First-principles data

## HfZrN2 in P-6m2
revPBE results
remark: doubtful
mean Fermi velocity: 5.664 10⁵ m/s

## FePtPd in Imm2
LAK results
magnetic moment: 1.29 μB/atom

## 1T-TiTe2 in P-3m1
rev-vdW-DF2 results
density: 6.333 g/cm³
mean distance to the nearest neighbour: 2.767 Å
lattice constant a: 3.751 Å
lattice constant c: 6.523 Å
mean distance from the Ti site to its 6 nearest neighbours: 2.767 Å
experimental value: density = 6.34 g/cm³ (hexagonal), a = 3.76 Å (hexagonal)

## hexagonal BaAlGe in P-6m2
PET-OMAD-S (machine-learned potential) results
lowest optical phonon at the zone centre (negative if imaginary): 40.17 cm⁻¹